r2SCAN meta-GGA gives a (100)-oriented slab of Ru-Co-Al compound Ru3CoAl4 (approx. thickness: 8 Å, orientation: {110} (parent cubic basis), substitution: Ni for outermost Al) a magnetic moment of 0.73 μB per atom.
HSE06 hybrid DFT gives a (001)-oriented surface of Ta-Mn compound Ta2Mn [I4/mmm, #139] (film thickness 4.8 Å) a magnetic moment of 0.24 μB per atom.